* pristine NiSi(010) in the Pnma setting with b as the smallest lattice parameter, surface Ni atom (bonded to 6 Si, and to Ru of the adsorbate; 1.3 Å below the adsorbate-free surface's top heavy atom) beside intact adsorbed RuCp2, θ = 0.89 nm⁻²: RPBE ΔSCF on r²SCAN+rVV10 geometries (remark: its lab check passed, but had no case like this; the thin slab distorts; the surface is metastable, as it has a lower form; partly dissociated, with a bond stretched by over 18%; its calibration, in a metal, may not carry over) core-level Ni 2p3/2 binding energy (from the Fermi level, calibrated to one measured line) 853.32 eV